Simulation summary

Crystal; Symmetry; System; measured; Method; Result
MoVS4; -; sheet, in-plane uniaxial ε = +1%, ⊥ shortest lattice translation; -; GGA-PBEsol; "unit-cell parameter a 3.131 angstrom; cell parameter along the b axis 5.505 angstrom; mean NN distance 2.352 angstrom; thickness between the outermost atoms 3.046 angstrom; d_min(Mo–first shell) 2.385 angstrom; maximum first-shell bond length around molybdenum 2.388 angstrom"
zirconium disilicide (ZrSi2); Fddd, #70; -3% biaxial strain parallel to (001); unstrained ZrSi2 (phase not stated): density = 4.88 g/cm³ (orthorhombic); GGA-PBEsol; "unit-cell parameter a 4.911 angstrom; cell parameter along the b axis 8.331 angstrom; lattice parameter c 9.020 angstrom; crystallographic density Dx 5.306 g/cc; mean NN distance 2.635 angstrom; d_min(Zr–first shell) 2.683 angstrom"